formula	space group	case	theory	remark	result
amorphous Al2O3 on amorphous InGa3Zn2O8	-	In atom (bonded to 6 O at 2.06 to 2.43 Å; 2.4 Å from the defect's centre; 5.3 Å into the amorphous InGa3Zn2O8 from the other interface) at an O vacancy (charge +2; 6.5 Å into the amorphous InGa3Zn2O8 from the interface) in a stack	HSE06 ΔSCF	atoms' shifts narrowly missed their lab check; one small model of the interface; includes a wider rearrangement of the stack; atoms move off their sites	core-level In 3d binding-energy shift (relative to the mean line inside the amorphous InGa3Zn2O8 without the defect) 0.59 eV
amorphous oxide with a metal composition of In:Ga:Zn = 2:1:2	-	Ga atom (bonded to 4 O; 3.82 Å from the defect) at interstitial H (charge -1; as a hydroxyl; nearest metals Zn at 2.4 Å, In at 2.5 Å, Zn at 2.7 Å, In at 2.9 Å and In at 3.0 Å)	r2SCAN	such values missed their lab check; a learned potential made the glass; it may ionize in a larger cell; metals trap two of the electrons, and in HSE06 such forms are almost never as stable as charge +1	quadrupole coupling C_Q of ⁷¹Ga 17.3 MHz; field-gradient asymmetry η 0.26
hydroxylated wurtzite ZnO (10-10) with terminal OH, bridging OH and H$_2$O densities of 3.0, 3.0 and 3.0 nm⁻² respectively	-	reaction O-H* + ZnEt2 → O-ZnEt* + C2H6 (first ligand exchange), cell cross-section 1.34 nm² parallel to the surface	rev-vdW-DF2//r2SCAN+rVV10	not checked against measurements	adsorption energy before reaction (negative if bound) -0.56 eV; reaction energy (from the separated reactants to the separated products) -1.30 eV; reaction energy (from the separated reactants to the separated products, at the best site found) -1.55 eV; reaction energy (from the separated reactants to the adsorbed products, before desorption) -1.50 eV; desorption energy of the gaseous product 0.20 eV
GaN	P6$_3$mc, no. 186	yttrium on the gallium sublattice at a threading edge dislocation with b = 1/3⟨11-20⟩, Burgers vector 1/3⟨11-20⟩, line along [0001], glide plane (1-100), core structure: 8 ring, one defect per 10.4 Å of line	r2SCAN	-	distance from Y to its nearest atom (at the core, charge 0) 2.23 Å; Löwdin charge of Y (at the core, charge 0) 1.22 e; distance of its best site from the core's centre (charge 0) 2.2 Å; excess Voronoi volume of its best site in the clean core (charge 0) 10.7 %
amorphous oxide with a metal composition of In:Ga:Zn = 2:1:3	-	In atom (bonded to 5 O; 3.37 Å from the defect) at interstitial H (charge -1; as a hydroxyl; nearest metals Zn at 2.5 Å, Zn at 2.5 Å, In at 2.7 Å, Ga at 2.7 Å and Zn at 3.2 Å)	HSE06 on r2SCAN geometries	such values missed their lab check, which had only other elements; a learned potential made the glass; it may ionize in a larger cell; metals trap two of the electrons, and in HSE06 such forms are almost never as stable as charge +1	quadrupole coupling C_Q of ¹¹⁵In 223 MHz
Si-I	-	defect pair of substitutional gold and interstitial vanadium, charge -1, spin 3/2, about C3v symmetry, nucleus: Au with 4 Si at 2.31 to 2.46 Å and 1 V at 2.61 Å, part of the defect, 2.61 Å from the atom with the most spin	r2SCAN on HSE06 geometries	sensitive to the k-mesh	net spin on the atom (in its Voronoi cell) -0.052 electrons
amorphous In-Zn oxide (In:Zn = 1:3)	-	O atom (neighbours Zn at 1.92 Å (which has 3 O), Zn at 1.98 Å (4 O), In at 2.15 Å (6 O); 2.23 Å from the defect) at an O vacancy with one H 3.9 Å away (charge -1; as H on metal; the missing O was bonded to 1 In and 3 Zn; the metals nearest to the vacant site are Zn at 1.5 Å, Zn at 1.7 Å, Zn at 1.8 Å, Zn at 2.6 Å and Zn at 2.9 Å)	HSE06 ΔSCF on r2SCAN geometries	not checked against measurements; a learned potential made the glass; metals trap two of the electrons, and in HSE06 such forms are almost never as stable as charge +1; without the cell's charged background, about 0.2 eV higher per unit of positive charge	core-level O 1s binding-energy shift (relative to its element's mean in the defect-free film) -0.76 eV
a Si vacancy near the interface of HfO2 on Si(001)	-	8.5 Å into the Si from interface 2, the lower (001) face of Si against HfO2, at a site bonded to 4 Si	r2SCAN	one site in one model; a nearby site is lower; a lower state of another sort isn't counted; the same calculation in HSE06 missed its lab check	effective correlation energy U (charge +1) 0.39 eV; effective correlation energy U (charge 0) 0.47 eV; effective correlation energy U (charge -1) 0.34 eV; effective correlation energy U (charge -2) 0.62 eV
amorphous oxide with a metal composition of In:Ga:Zn = 1:2:1	-	O atom (bonded to 2 In, 1 Ga and 1 Zn; 2.76 Å from the defect) at an O vacancy holding two H (charge 0; as two H on metals; the missing O was bonded to 1 In, 1 Ga and 1 Zn; nearest metals Zn at 1.8 Å, Ga at 2.1 Å, In at 2.6 Å, Ga at 3.1 Å and Ga at 3.2 Å)	LAK on r2SCAN geometries	such values missed their lab check; a learned potential made the glass	quadrupole coupling C_Q of ¹⁷O 4.24 MHz
the reaction Rh(CH2CHCHCH2)(Cp)* → Rh(Cp)* + CH2CHCHCH2* on Rh(100)	-	-	harmonic transition-state theory on optB88-vdW//rev-vdW-DF2	the same calculation in rev-vdW-DF2 missed its lab check on barriers; an adsorbate's ring lies on the surface, and has nearly left its metal; it probably has a faster way to split	log10 of the forward rate constant in s⁻¹ (200 °C) 6.0; log10 of the forward rate constant in s⁻¹ (300 °C) 7.2; log10 of the forward rate constant in s⁻¹ (400 °C) 8.1
(44-83) twin boundary in WC-type TaN	-	-	RPBE	not checked against measurements; a lower structure may exist	grain boundary energy 2.528 J/m²
gaseous AlPhCl2	-	name: dichloro(phenyl)aluminium	G0W0@ωB97X-D3(BJ)//ωB97X-D3(BJ)	-	binding energy of occupied level 1 (counted from the highest, with levels of like energy grouped) 9.6 eV